Calculated properties

Cr2GaC MAX phase (P63/mmc) by revTPSS -> volume 10.8 Å^3/atom
NiPdCo$_{2}$Mn$_{4}$ (#38) by PET-OMat-S (machine-learned potential) -> G$_{H}$ 71.88 GPa, E$_{VRH}$ 188.5 GPa, Voigt-Reuss-Hill Poisson ratio ν$_{VRH}$ 0.311, aggregate compressional wave velocity V$_{P}$ 5.675 km/s, polycrystalline shear wave velocity 2.972 km/s, Debye characteristic temperature from elastic data 422.9 K
VRb$_{2}$FrTe$_{4}$ (#121) by PBEsol -> volume 42.4 Å^3/atom
Ge3SiC2 (Cm), at 5 GPa by r²SCAN -> density of states N(E) averaged over approximately E$_{F}$ ± 0.2 eV 0.060 states/eV per atom
Bi$_{2}$Ru$_{6}$Ti$_{4}$SbAs (#8) by B3LYP -> theoretical bandgap 1.20 eV
C$_{5}$H$_{6}$N$_{2}$O$_{5}$ (#2) by HSE06+D3(BJ) -> CBM effective mass 6.08 m₀
Mg$_{3}$BeS$_{2}$Se$_{2}$ (#160), -2.25% biaxial strain in (10$\bar{1}$0), no Poisson relaxation by PBEsol -> m$_{h}$* (harmonic average over directions) 0.560 m₀, E$_{strained}$ − E$_{unstrained}$ 10.12 meV atom⁻¹, mean biaxial stress (tension positive) -3.389 GPa
TiCdSO$_{6}$ (#163) by PBEsol -> lowest zone-center optical phonon frequency (negative if imaginary) 60.44 cm⁻¹
PbCaK$_{2}$I$_{6}$ (#225) by HSE06 -> theoretical bandgap 3.83 eV
C$_{2}$H$_{6}$ISb (#61) by HSE06+D3 -> theoretical bandgap 3.45 eV
Mg2 Mn1 O6 W1 (P2₁/c, monoclinic) by HSE06 -> magnetic moment 0.50 μB per atom
Mg$_{3}$SiO (#74) by r²SCAN -> volume 14.6 Å^3/atom
Hf2MnOs3 (R-3m) by PET-OMat-S (machine-learned potential) -> elastic stiffness constant C$_{44}$ 66.09 GPa, Voigt-Reuss-Hill Poisson ratio ν$_{VRH}$ 0.363, aggregate compressional wave velocity V$_{P}$ 4.320 km/s, polycrystalline shear wave velocity 2.001 km/s, Debye characteristic temperature from elastic data 264.5 K
β-tridymite SiO$_{2}$ (#194), [11$\bar{2}$0], [0001] shear strain component = +1.5% by PBEsol -> CBM effective mass 0.58 m₀; vs measured: SiO2 (amorphous): electron mass 0.5 m_e (film, tunnelling effective mass, thermally grown thin oxide, Fowler-Nordheim tunnelling)
SnO (#29), uniaxial strain ε = -1.5% along [100] by LAK -> CBM effective mass 0.46 m₀
Al$_{2}$GaInSb$_{4}$ (#16) by MACE-MPA-0 (machine-learned potential) (remark: doubtful: the cell is unstable against strain in DFT) -> G$_{H}$ 12.07 GPa, E$_{VRH}$ 33.41 GPa, Voigt-Reuss-Hill Poisson ratio ν$_{VRH}$ 0.384, aggregate compressional wave velocity V$_{P}$ 3.267 km/s, polycrystalline shear wave velocity 1.416 km/s, Debye characteristic temperature from elastic data 162.8 K
InSeCl (#59), in the ScSeCl lattice by rev-vdW-DF2 -> strong-absorption edge at α = 10 × 10⁴ cm⁻¹ 2.418 eV, R(589 nm) 28.09 %, 589 nm refractive index 3.241, imaginary part of the refractive index at 589 nm 0.204, 193 nm refractive index 1.934, imaginary part of the refractive index at 193 nm 1.921
PdS (P63/mmc), +2% biaxial strain in the (0001) plane, other dimensions held by LDA (remark: doubtful) -> Fermi-surface average of v$_{F}$ 3.684 10⁵ m/s
Rb2LiHoF6 (Fm-3m) by HSE06 -> theoretical bandgap 7.86 eV
Si$_{5}$C$_{3}$ (#115), P = 6 GPa by N12 (remark: doubtful) -> density of states N(E) averaged over approximately E$_{F}$ ± 0.2 eV 0.268 states/eV per atom
wurtz-stannite Cu$_{2}$MgSiS$_{4}$, -0.5% (001) biaxial strain by r²SCAN -> m$_{h}$* (harmonic average over directions) 0.917 m₀
Pb$_{3}$Sn$_{3}$Se$_{2}$Te$_{4}$ (#8) by AK13 (remark: doubtful) -> CBM effective mass 0.21 m₀
PdCuSn4 (P4/mmm), on the lattice of PdAgSn4 by PET-OMAD-S (machine-learned potential) -> bulk modulus 56 GPa
MgRb$_{2}$Br$_{2}$Cl$_{2}$ (#139) by PBEsol -> Debye characteristic temperature from elastic data 182.3 K
OsP$_{6}$O$_{12}$ (#148) by rev-vdW-DF2 -> magnetic moment 0.10 μB per atom
Al$_{5}$Ni$_{3}$PtIr (#99), +2.4% (001) biaxial strain by HSE06 -> theoretical bandgap 0.00 eV
SnS$_{2}$ (#166) by HSE06+D3 -> theoretical lowest direct band-gap energy E$_{dir}$ 2.416 eV; vs measured: SnS2 (CdI2 type, P-3m1): smallest direct gap 2.88 eV (single crystal, forbidden direct transitions, optical absorption)
WLiRbO$_{4}$ (#173), in the RbLiCrO$_{4}$ lattice by evGW@r2SCAN -> theoretical bandgap 7.67 eV
NiRu$_{2}$Hf$_{3}$ (#139), I4/mmm configuration, 56% heteroatomic pairs by PBEsol -> density of states N(E) averaged over approximately E$_{F}$ ± 0.4 eV 0.598 states/eV per atom, total energy with respect to the P4/mmm-ordered phase 7.430 meV atom⁻¹
NbOBr2 (C2) by r2SCAN+D3(BJ) -> theoretical lowest direct band-gap energy E$_{dir}$ 1.261 eV
Ga$_{5}$IrZr (#123), +2% (001) biaxial strain by r²SCAN (remark: doubtful) -> E$_{strained}$ − E$_{unstrained}$ 7.985 meV atom⁻¹
Cu$_{3}$Pd$_{4}$Ge (#139), +2.4% (001) biaxial strain by LDA -> density of states N(E) averaged over approximately E$_{F}$ ± 0.2 eV 0.334 states/eV per atom